Calculated properties

amorphous In-Ga-Zn-O (In:Ga:Zn = 4:1:1), O atom (neighbours In at 2.10 Å (which has 5 O), In at 2.12 Å (5 O), In at 2.12 Å (5 O), In at 2.52 Å (6 O); 2.74 Å from the defect) at an O vacancy (charge +2; the missing O was bonded to 3 In and 1 Zn; nearest metals In at 2.3 Å, In at 2.4 Å, In at 2.4 Å, Zn at 2.7 Å and Ga at 3.6 Å), 1 eV line broadening, absolute energy scale set by the measured peak of ZnO by r²SCAN with a full core hole (remark: not checked against measurements; a learned potential made the glass; includes a lasting rearrangement of the glass) → oxygen K-edge photoabsorption cross section at peak 1 of 4 0.94 Mb, X-ray absorption cross-section σ at the 2nd of 4 O K-edge peaks 0.55 Mb, maximum cross-section of the 3rd of 4 peaks in the O K-edge absorption spectrum 0.62 Mb, O K-edge absorption cross section at the 4th of 4 peaks 0.54 Mb
amorphous In-Ga-Zn-O (In:Ga:Zn = 5:1:6), O atom (neighbours Ga at 1.83 Å (which has 4 O), Zn at 1.96 Å (4 O), In at 2.04 Å (5 O)), pristine, quenched model 1, 1 eV broadening, energies calibrated against the measured ZnO peak by r²SCAN with half a core hole (remark: not checked against measurements; a learned potential made the glass) → height of the only peak in the O K-edge absorption cross-section 1.55 Mb
a-InGaZnO4 at a low density of 5.53 g/cm³, O atom (neighbours Ga at 1.81 Å (which has 4 O), Zn at 1.92 Å (4 O), In at 2.17 Å (4 O); 3.32 Å from the defect) at an O vacancy (charge 0; the missing O was bonded to 2 In and 1 Ga; nearest metals In at 1.5 Å, Ga at 1.7 Å, In at 2.5 Å, Zn at 3.2 Å and In at 3.5 Å), 1 eV line broadening, absolute energy scale set by the measured peak of ZnO by LAK with a full core hole on r²SCAN geometries (remark: not checked against measurements; a learned potential made the glass) → oxygen K-edge photoabsorption cross section at peak 1 of 3 1.10 Mb, X-ray absorption cross-section σ at the 2nd of 3 O K-edge peaks 0.57 Mb, maximum cross-section of the 3rd of 3 peaks in the O K-edge absorption spectrum 0.53 Mb
amorphous In-Ga-Zn-O (In:Ga:Zn = 3:1:2), O atom (neighbours In at 2.05 Å (which has 5 O), In at 2.08 Å (5 O), In at 2.31 Å (6 O), In at 2.56 Å (6 O)), pristine, quenched model 3, 1 eV broadening, energies calibrated against the measured ZnO peak by r²SCAN with a full core hole (remark: not checked against measurements; a learned potential made the glass) → oxygen K-edge photoabsorption cross section at peak 1 of 3 1.35 Mb, X-ray absorption cross-section σ at the 2nd of 3 O K-edge peaks 0.68 Mb, maximum cross-section of the 3rd of 3 peaks in the O K-edge absorption spectrum 0.41 Mb